Simulation summary

1. β-gallium(III) oxide, Zn-H pair (Zn$_{\mathrm{Ga}}$–H$_{\mathrm{i}}$), charge +1, spin 1/2, on the Ga site with 4 O at a mean 1.84 Å, about C1 symmetry, nucleus: Ga with 6 O at 1.92 to 2.06 Å, 2.04 Å from the atom with the most spin: DFT-HSE06 (remark: the isotropic part lacks core polarization) ⁶⁹Ga principal hyperfine coupling constant (smallest in magnitude) -46.1 MHz, ⁶⁹Ga principal hyperfine coupling constant (second largest in magnitude) -46.4 MHz, principal value of A(⁶⁹Ga) with the greatest magnitude -46.8 MHz
2. wurtzite gallium nitride, Fe-Li pair (Fe$_{\mathrm{Ga}}$–Li$_{\mathrm{Ga}}$), charge +1, spin 3, about Cs symmetry, nucleus: Ga with 4 N at 1.93 to 1.96 Å, 3.2 Å from the atom with the most spin, mean of 2 alike, the lower in isotropic coupling's size of 2 such: DFT-HSE06 (remark: may be spin-contaminated; the isotropic part lacks core polarization) ⁶⁹Ga principal hyperfine coupling constant (smallest in magnitude) -9.09 MHz, ⁶⁹Ga principal hyperfine coupling constant (second largest in magnitude) -12.0 MHz, principal value of A(⁶⁹Ga) with the greatest magnitude -12.5 MHz